Q: What does r2SCAN give for Sr3Ta2O7 [I4/mmm]?
A: The least plasma energy over polarisations is 0.95 eV, the ratio of the second-greatest to the greatest of the three principal plasma energies is 1, the share of sunlight that a flat surface absorbs is 46 %, the transmittance of daylight through a film 10 nm thick is 94 %, the plasmonic quality −ε1/ε2 at 633 nm is 1.83 and the reflectance at 633 nm is 66 %.